| crystal | symmetry | case | method | remark | energy of formation [eV] |
|---|---|---|---|---|---|
| In3Ga4As2Sb5 | P1 | neutral antimony vacancy (site 4 of 5), 28-atom supercell, referenced to the pure elements | GGA-PBEsol | - | 2.31 |
| HfPt6Ag | P4/mmm | neutral silver-on-platinum antisite (next to 2 Ag, 2 Hf and 8 Pt), 32-atom supercell, referenced to the pure elements | rMS-RPBEl | doubtful: it includes the strain energy of another functional's geometry | 0.59 |
| VW | Pm-3m | neutral boron interstitial, 32-atom simulation cell, W-rich chemical potentials | vdW-DF3-opt2 | doubtful: it includes the strain energy of another functional's geometry | 0.88 |
| Pb3Sn2S5 | Immm | neutral Pb vacancy (site 2 of 2), 30-atom cell, from the pure elements | r²SCAN | - | 1.26 |
| LaIr4B4 | P42/n | neutral boron vacancy, 36-atom supercell, referenced to the pure elements | PET-OMat-S (machine-learned potential) | - | 1.27 |
| NbPtB | Cmcm | neutral niobium vacancy, 30-atom supercell, referenced to the pure elements | SevenNet-l3i5 (machine-learned potential) | - | 2.52 |
| RbCl2 | I4/mmm | neutral argon interstitial, 30-atom simulation cell, Rb-rich chemical potentials | r²SCAN | - | 0.09 |
| AlBN2 | R3m | neutral B-on-Al antisite, 64-atom cell, from the pure elements | TPSS | doubtful: it includes the strain energy of another functional's geometry | 0.00 |
| Rb2SrCdAs2 | P-4m2 | neutral rubidium vacancy, 24-atom supercell, referenced to the pure elements | r²SCAN | - | 2.29 |
| Al2NP | P-4m2 | neutral copper interstitial, 32-atom supercell, referenced to the pure elements | rMS-RPBEl | doubtful: it includes the strain energy of another functional's geometry | 1.51 |
| Pd12Ag3Ge | P4/mmm | neutral germanium-on-palladium antisite (site 2 of 5), 32-atom supercell, referenced to the pure elements | MACE-MPA-0 (machine-learned potential) | - | -0.54 |
| AuSnBi | F-43m | neutral bismuth-on-tin antisite, 24-atom supercell, referenced to the pure elements | r²SCAN | - | 0.02 |